DFT results

compound, symmetry, system, functional, result
hexagonal MoN, "P63/mmc, #194", uniaxially strained by +1.5% along [0001], DFT (PBEsol), phonon-limited resistivity at 300 K 15.8 μΩ cm
orthorhombic Ti2CN, "Pmmn, #59", -, r2SCAN meta-GGA, density 5.161 g/cm³; mean distance to the nearest neighbour 2.124 Å; lattice constant a 3.023 Å; lattice constant b 4.272 Å; lattice constant c 6.067 Å; mean distance from the Ti site to its 6 nearest neighbours 2.140 Å